We ran LDA on r2SCAN+rVV10 geometries on a free-standing (111) slab of nonpolar orthorhombic (Pbcn) HfO2 with 5 cation layers (indexed on a 4.9 × 5.7 × 5.2 Å cell, with 2 H2O taken up on each face per 48 Å² cell) (remark: not checked against measurements) and found that its energy relative to the bulk monoclinic (P21/c) phase and free H2O at 0 K is 208.5 meV per cation and its energy of the crystal that it was cut from relative to the bulk monoclinic (P21/c) phase is 184.9 meV per cation.
When a slab model of the monoclinic Hf0.5Zr0.5O2 (110) surface (P21/c, free-standing, 8 cation layers) (Hf and Zr in alternate planes, with 2 H2O taken up on each face per 38 Å² cell) is calculated with PBEsol on r2SCAN+rVV10 geometries (remark: not checked against measurements), the energy relative to the bulk monoclinic (P21/c) phase and free H2O at 0 K is 35.6 meV per cation and the energy of the crystal that it was cut from relative to the bulk monoclinic (P21/c) phase is 0.1 meV per cation.
When a free-standing (110) film of 2 cation layers cut from tetragonal (P42/nmc) ZrO2 (indexed on a 3.6 × 3.6 × 5.2 Å cell, with 2 H2O taken up on each face per 26 Å² cell) is calculated with one-shot HSE06 on r2SCAN+rVV10 orbitals and geometries (remark: not checked against measurements), the energy relative to the bulk monoclinic (P21/c) phase and free H2O at 0 K is 10.7 meV per cation and the energy of the crystal that it was cut from relative to the bulk monoclinic (P21/c) phase is 96.6 meV per cation.